Computed values

| compound | case | method | remark | result |
|---|---|---|---|---|
| N-decorated O vacancy near the interface of amorphous ZrO2 on amorphous Al2O3 | 0.1 Å deep in a-Al2O3, measured from interface 1 | HISS | one site in one model; the defect moves or rebonds away from this site; an unsure charge correction; its depth differs with its charge; the same calculation in HSE06 missed its lab check | Fermi level above the amorphous ZrO2 VBM at which charge states +5 and +1 have equal formation energy 2.41 eV |
| an O vacancy near the interface of amorphous ZrO2 on amorphous SiO2 | 5.6 Å into the amorphous SiO2 from interface 2, at a site bonded to 2 Si | TASK | one site in one model; includes a wider rearrangement of the stack; not converged with the cell's size; the same calculation in HSE06 missed its lab check | Fermi level above the amorphous ZrO2 VBM at which charge states +2 and 0 have equal formation energy 2.38 eV |